- GaHf3N in Cmcm, No. 63, neutral Ga monovacancy (V(Ga)), 30-atom cell, μ_i = μ_i(pure element): PBEsol formation enthalpy 3.0 eV
- Mn4MoTi in F-43m, No. 216: r2SCAN+rVV10 DOS within ~0.4 eV of E_F 1.334 states/eV per atom
- famatinite-type InGa3P4 in I-42m: r2SCAN unit-cell parameter a 5.568 Å, lattice constant c 11.10 Å
- Si2Te3 in P-31m, sheet, 3 layers: HSE06 work function 4.8 eV
- AgRb2Se4V in Fddd, No. 70, vanadium-site W (W(V)), 1/4 substitution: HSEsol (remark: doubtful) computed largest gap near E_F 1.290 eV
- ordered TiIn0.5Al0.5 in P4/mmm, No. 123, (110) surface, t_film = 6.1 Å: PBEsol DOS within ~0.2 eV of E_F 1.266 states/eV per atom
- LaRhSi in P2_13, No. 198, (001) surface, t_film = 6.3 Å: r2SCAN+D3(BJ)+SOC computed bandgap 0.0 eV [lab value: bulk LaRhSi (cubic, P213): band gap = 0 eV (a metal, no gap)]
- ordered NaIn0.5Ga0.5Se2 in I-4, No. 82, (100) surface, t_film = 10.1 Å: r2SCAN electron affinity 3.8 eV
- MnGaGe in P4/nmm, Hg substituting for Ga, 1 in 8: LDA (remark: doubtful: it includes the strain energy of another functional's geometry) ΔE_sub 1.6 eV
- V2SeS in Pmc21: MS-B86bl (remark: doubtful: it includes the strain energy of another functional's geometry) alloy formation enthalpy from the Pnma parent compounds VS and VSe 28.81 meV/atom
- tetragonal BCr2, Cr-site Fe (Fe(Cr)), 1/16 substitution: r2SCAN unit-cell parameter a 5.103 Å, lattice constant c 4.226 Å, average bond length at the dopant site (15 nearest neighbors) 2.496 Å, per-atom volume change ΔV/V_0 -0.677 %
- Ag5In2Sn in Pmmm, No. 47, neutral Ag antisite on the Sn site (Ag(Sn)), 32-atom supercell: r2SCAN average outward displacement of the defect's nearest neighbors -0.078 Å, maximum host-atom displacement 0.102 Å
- Mn5NbV4 in P4/mmm, No. 123, (101) surface, t_film = 8.5 Å: r2SCAN+rVV10 DOS within ~0.2 eV of E_F 0.740 states/eV per atom
- As4Cd2InV in I-4, No. 82, vanadium-site W (W(V)), 1/4 substitution: PBEsol unit-cell parameter a 5.997 Å, lattice constant c 11.56 Å, average bond length at the dopant site (4 nearest neighbors) 2.386 Å, per-atom volume change ΔV/V_0 0.717 %
- Au3GeMg4 in P4/mmm, No. 123, neutral Ge antisite on the Mg site (Ge(Mg)) (next to 8 Au and 6 Mg), 32-atom cell, μ_i = μ_i(pure element): r2SCAN formation enthalpy 1.8 eV
- InNiSn in F-43m, No. 216: PBEsol (remark: doubtful: the k-mesh, or the interpolation on it, may be too coarse) K_0 96 GPa